{"compound": "Sr3P2O", "space_group": "R-3c", "method": "DFT (r2SCAN)", "shear modulus [GPa]": 27, "Young's modulus of elasticity [GPa]": 70}
{"compound": "Mg2Ta2Mo3N8", "space_group": "Cmcm", "method": "DFT (r2SCAN)", "shear modulus [GPa]": 198, "Young's modulus of elasticity [GPa]": 476}